Calculated properties

4H-SiC in P63mc, interstitial C next to interstitial C, 4H polytype, charge +1, Cs symmetry, local vibrational mode: the highest of 4, shared by the defect's C and C by RPBE at r2SCAN's lattice => harmonic frequency 1650 1/cm
O vacancy near the interface of SiO2 deposited on the polar faces of GaN, 1.2 Å deep in a-SiO2 on Ga-face GaN (0001), interface 1 by TASK (remark: one site in one model; the same calculation in HSE06 missed its lab check) => ε(+2/0) − E_VBM, GaN 1.72 eV
2H-WSe2 in P6_3/mmc, vacancy–tantalum defect pair (V_Se–Ta_W), 2H polytype, at the measured lattice, charge -1, atom: Se with 2 W at 2.50 Å and 1 Ta at 2.54 Å, 2.5 Å from the defect by PBEsol ΔSCF on r2SCAN geometries (remark: such values missed their lab check, which had only other elements) => Se 3d core-level shift relative to the perfect crystal -0.67 eV
wurtzite CdS (P63mc) with Ga on 6.25% of the Cd sites (1.2×10²¹ cm⁻³), periodic array of neutral dopants, at the undoped r2SCAN+rVV10 lattice by r2SCAN (remark: the same calculation in HSE06 missed its lab check) => SOC-induced change in the optical effective mass (undoped host, rigid-band approximation, same electron concentration) 0.0 %
near-interfacial F_i defect in an a-HfO2/a-InGaZn4O7 stack, 0.4 Å inside a-InGaZn4O7 from interface 2, Hf coordination number 2 (q = +1) and 1 (q = -1) by TASK (remark: one site in one model; includes a wider rearrangement of the stack; involves a charge at which the stack's own anions bond to each other; the defect moves or rebonds away from this site; not converged with the cell's size; its depth differs with its charge; the same calculation in HSE06 missed its lab check) => effective correlation energy U for defect charge q = 0 -1.25 eV
breaking of the Y-O bond of Y(OH)2(H2O)-OSi(OH)3 by water in aqueous solution (a model cluster for yttrium silicate), hydrolysis in pure water, 3 additional explicit water molecules by ωB97M-V/C-PCM//B3LYP-D4 (remark: this method missed its lab check; the change with temperature is unreliable; the metal has fewer neighbors than in many solids, so may react far more easily than its film; the metal may hold too few waters; ωB97M-V's barriers on metals are below measured ones; forms with a further bridge, which can be much lower, were left out) => decadic logarithm of the Eyring–Polanyi rate per bond in s⁻¹ at 80 °C in neat water 7.2, decadic logarithm of the Eyring–Polanyi rate per bond in s⁻¹ at 160 °C in neat water 8.3
N substituting for O near the SiO2/Al0.25Ga0.75N interfaces on both polar faces, 2.2 Å deep in a-SiO2 beyond interface no. 1 (metal-polar Al0.25Ga0.75N(0001)), site bound to 2 Si by HISS (remark: one site in one model; one charge is only metastable; includes a wider rearrangement of the stack; the same calculation in HSE06 missed its lab check) => ε(-1/-2) − E_VBM, Al0.25Ga0.75N 5.59 eV
bare Ta(110), adsorbed product of the step HfCl4 → HfCl3* + Cl*, coverage 0.81 per nm² by r2SCAN on r2SCAN+rVV10 geometries (remark: the product may have lower forms) => work function with the adsorbate present 4.54 eV
InAs(110) clean surface, reaction InCH3(g) → InCH3* (adsorption of a growth species), A = 1.57 nm² per surface cell by rev-vdW-DF2//r2SCAN+rVV10 (remark: not checked against measurements) => adsorption energy E_ads (negative if bound) -1.52 eV
H2O on Rh(211) with 1.7 preadsorbed MeCp ligands per nm², in-plane cell area 1.78 nm² by RPBE//rev-vdW-DF2 (remark: the same calculation in rev-vdW-DF2 missed its lab check on clean surfaces; the layer rearranges into a lower form than its reference; the clean surface's cell may differ in width) => change in E_ads with respect to the pristine surface (positive = less strongly bound) 0.17 eV
OH-terminated anatase TiO2(001) (4.7 terminal OH nm⁻²), surface Ti atom (bonded to 5 O, and to N of the adsorbate; 1.5 Å below the adsorbate-free surface's top heavy atom) beside intact adsorbed imidazole, adsorbed at an areal density of 0.78/nm² by r2SCAN on r2SCAN+rVV10 geometries (remark: the real surface's full reconstruction is left out) => ground-state q_Bader(Ti) 2.33 e, final-state Bader charge of Ti, including the core-hole charge 2.12 e
m-ZrO2(-111)-supported Rh_4 cluster (bare support), lowest-energy isomer identified, without surface reaction by PBEsol (remark: the same calculation in r2SCAN+rVV10 missed its lab check; rests on an intact structure that is metastable against reacting with the surface) => Eb = [n E_adatom/slab − E_cluster/slab − (n − 1) E_slab]/n 1.21 eV, single-atom removal energy, referenced to an isolated adatom on the surface 2.25 eV
monoclinic HfO2, technetium-on-hafnium substitution, charge +2, spin 1/2, about C1 symmetry, nucleus: Tc with 7 O at 1.82 to 2.27 Å, part of the defect and with the most spin by DD-PBE0 on HSE06 geometries => net spin within the atom's Voronoi cell 0.805 electrons
Ti(0001)/w-ZnO(0001)/Ti(0001) junction in short circuit, film 8 cation planes thick, hcp Ti electrodes strained to fit it, single polarization domain by RPBE on r2SCAN+rVV10 geometries (remark: the same calculation in HSE06 missed its lab check; an electrode reconstructed; an interface reacted; carriers spilled into the film in r2SCAN+rVV10, so barriers and fields reflect a pinned band edge, not the interface) => electron barrier Φe at the interface with negative bound polarization charge -0.89 eV, electron Schottky barrier height with polarization pointing toward the interface -0.31 eV, Φp (P pointing away from the interface) 1.80 eV, EF − EV at the interface that the polarisation points towards 1.22 eV
Si0.5Ge0.5(100) surface whose Si–Ge dimers bear OH on the Si end and H on the Ge end, on alternate sides of the row, etch step (*GeH)(*Si)2Si(OH) + H2O(g) → (*GeH)(*Si)Si(OH)2 + *SiH (H2O breaking the Si-Si back bond), before the step the site Si has bonds of 1.66 (to O), 2.35 and 2.37 (to Si) and 2.47 Å (to Ge), 1.22 nm² slab cell by r2SCAN+rVV10 (remark: one random arrangement of the alloy) => ΔZPE of activation from the adsorbed state -0.04 eV, zero-point vibrational energy correction to the TS energy, with separated reactants as the zero of energy 0.05 eV, zero-point energy contribution to the adsorption energy prior to reaction 0.09 eV, ZPE correction to the reaction energy (separated reactants → product) 0.03 eV
β-Si3N4, titanium–phosphorus defect pair (Ti_Si–P_Si), charge -2, spin 1/2, about C1 symmetry, nucleus: Si with 4 N at 1.67 to 1.77 Å, 2.96 Å from the atom with the most spin by HSE06 (remark: the isotropic part lacks core polarization) => ²⁹Si isotropic hyperfine coupling constant -21.4 MHz, axial component b of the ²⁹Si hyperfine tensor (A∥ = a + 2b) -0.88 MHz